Simulation summary

Within r2SCAN-D4//ωB97X-D3(BJ), the gas-phase dissociation iBu → C3H6 + CH3 (parent molecule: isobutyl radical) (remark: not checked against measurements) is found to have a bond dissociation energy at 0 K of 0.95 eV.

Within B2GP-PLYP-D3(BJ)//ωB97X-D3(BJ), the vapor-phase elimination of atomic Cl from LaCl2I to give LaClI (remark: not checked against measurements) is found to have a bond dissociation energy at 0 K of 5.17 eV.